DFT results

formula, space group, case, functional, E_surf [J/m2]
Ta4W, I4/m, (231) surface, r2SCAN+rVV10, 3.25